Calculated properties

Calculations on monoclinic Mg₂Cu₂HfSiO₈ (C2/m) with SOGGA (remark: doubtful: it includes the strain energy of another functional's geometry) yield an alloy formation enthalpy from the Imma parent compounds MgCuHfO₄ and MgCuSiO₄ of 36.00 meV atom⁻¹.